formula & symmetry & case & method & remark & result \\
\hline
Ir & Fm-3m & freestanding 0.41 nm thick membrane with (110) surface orientation, made, decomposed using atomic-sphere projections, conduction along [1-10] at 300 K, film of 3 atomic planes & r²SCAN & - & share of the ballistic conductance (layer 1 from the top) 33.1 %; share of the ballistic conductance (layer 2 from the top) 33.9 % \\
Rh & Fm-3m & freestanding 0.96-nm-diameter nanowire oriented along the [110] direction, 14 atoms per unit cell, T = 300 K, transport along the wire axis, projected onto atomic spheres & r²SCAN & magnetic here, unlike the bulk, perhaps spuriously; functionals differ widely on its moments & share of the ballistic conductance (on the undercoordinated atoms) 69.0 % \\